DFT-PBEsol gives Cu2InGaO4 (P-3m1) (+2.4% uniaxial strain along [1-100]) (remark: without LO-TO splitting) a highest zone-center phonon frequency of 722 cm-1.
DFT-PBE predicts that In3Sn (Cmmm) ((010) in-plane biaxial strain of -1.5%) (remark: without LO-TO splitting) has a highest zone-center phonon frequency of 109 cm-1.
DFT-PBE predicts that LuScO3 (I4/mcm) (remark: without LO-TO splitting) has a highest zone-center phonon frequency of 816 cm-1.
DFT-PBE predicts that cadmoselite (CdSe) ((0001) in-plane biaxial strain of +1.5%) (remark: without LO-TO splitting) has a highest zone-center phonon frequency of 171 cm-1.